Calculated properties

Calculations on zinc-blende CdSe (F-43m) (+0.8% biaxial strain in the (001) plane) with PBEsol yield an energy relative to the unstrained structure of 0.382 meV atom⁻¹ and a mean in-plane stress (negative in compression) of 0.338 GPa.